compound; space group; method; result
antiperovskite Mn3PdN; Pm-3m; r2SCAN meta-GGA; "crystal density 7.52 g cm⁻³; ΔE vs. competing phases -31 meV atom⁻¹; crystal binding energy relative to isolated atoms 4.26 eV/atom; density of states at the Fermi level 0.39 per eV per atom"
LaYAg2; Fm-3m, No. 225; r2SCAN meta-GGA; total magnetic moment per atom 0.00 Bohr magnetons per atom
RbNaP3; Fmmm; r2SCAN meta-GGA; volume 27.2 A^3/atom
delafossite CuGaO2; -; r2SCAN meta-GGA; "effective hole mass m_h* along the direction of largest mass 4.573 mₑ; separation ΔE between the top valence band and the next lower band at the hole band edge 1.00 eV"